Ag2HgGeS2Te2 [Aem2] was studied in r2SCAN meta-GGA, where its mean electron mass equals 0.07 m_e.

When ScAlO3 (perovskite, Pnma) is measured, the density is 4.28 g/cm³. scandium aluminate [No. 194] was studied in DFT (PBEsol), where its density equals 3.588 g/cm³, its mean distance to the nearest neighbour equals 1.999 Å, its lattice constant a equals 3.260 Å, its lattice constant c equals 12.06 Å and its mean distance from the Al site to its 6 nearest neighbours equals 2.077 Å.

In the lab, YP (Fm-3m) shows a band gap of 1.0 eV. Within HSE06 hybrid DFT, rock-salt YP [Fm-3m] is found to have a calculated band gap of 0.00 eV.

Within PET-OMAD-S (machine-learned potential), YLuP [No. 129] is found to have an elastic constant C44 of 54.70 GPa, a Poisson's ratio (Hill average) of 0.216, a longitudinal speed of sound in a polycrystal of 4.504 km/s, a transverse speed of sound in a polycrystal of 2.712 km/s and an elastic Debye temperature of 321.0 K.